When triclinic Li₂SrHfCl₈ (P1̄, triclinic) is calculated with r2SCAN+rVV10, the Bader partial charge averaged over Li sites is 0.90 e, the Bader partial charge averaged over Sr sites is 1.65 e, the Bader partial charge averaged over Hf sites is 2.51 e and the Bader partial charge averaged over Cl sites is -0.75 e.
We ran r2SCAN+U+rVV10 on triclinic C₁₄H₂₆Mo₂N₃NaO₁₇ (P1, triclinic) and found that its Bader partial charge averaged over Na sites is 0.90 e, its Bader partial charge averaged over Mo sites is 2.43 e, its Bader partial charge averaged over C sites is 0.79 e, its Bader partial charge averaged over O sites is -1.19 e, its Bader partial charge averaged over N sites is -1.09 e and its Bader partial charge averaged over H sites is 0.25 e.
We ran DFT-r2SCAN on orthorhombic La₃Au₃Zn₈ (Immm, orthorhombic) and found that its Bader partial charge averaged over La sites is 1.46 e, its Bader partial charge averaged over Au sites is -0.92 e and its Bader partial charge averaged over Zn sites is -0.20 e.
We ran DFT-r2SCAN on monoclinic Mg₂Pd₂Ga₃ (C2/m, monoclinic) and found that its Bader partial charge averaged over Mg sites is 1.58 e, its Bader partial charge averaged over Pd sites is -1.50 e and its Bader partial charge averaged over Ga sites is -0.05 e.